We ran r2SCAN meta-GGA on SrB$_2$ (strontium diboride) (space group P6/mmm) and found that its E$_f$ is 0.12 eV per atom. We ran r2SCAN meta-GGA on K$_3$O$_8$Os$_2$ (space group C2/m) and found that its E$_f$ is -1.47 eV per atom. We ran HSE06 hybrid DFT on Sr(SCN)$_2$ (strontium thiocyanate) (space group C2/c) and found that its E$_f$ is -0.47 eV per atom. When PbSe$_2$ (lead diselenide) (space group P6$_3$mc) is calculated with vdW-DF-cx, the E$_f$ is -0.09 eV per atom. When ordered Hf$_{0.9375}$Ti$_{0.0625}$O$_2$ (space group Cm) is calculated with r2SCAN meta-GGA, the E$_f$ is -3.64 eV per atom. We ran r2SCAN meta-GGA on Cu$_3$P$_{12}$Si$_8$W (space group P1) and found that its E$_f$ is -0.15 eV per atom. We ran r2SCAN+rVV10 on GePt$_2$Y (space group Pnma) and found that its E$_f$ is -1.11 eV per atom. We ran r2SCAN meta-GGA on CaRh$_4$Zn$_8$ (space group I4/mmm) (without spin polarization) and found that its E$_f$ is -0.43 eV per atom.